Computed values

compound	symmetry	system	theory	calculated band gap E_g [eV]
TiTaC	R3m	(11-20) surface, 7.7 Å film	PBEsol	0.0
B2 MgAu	Pm-3m	(110) surface, 9.2 Å film	PBEsol	0.0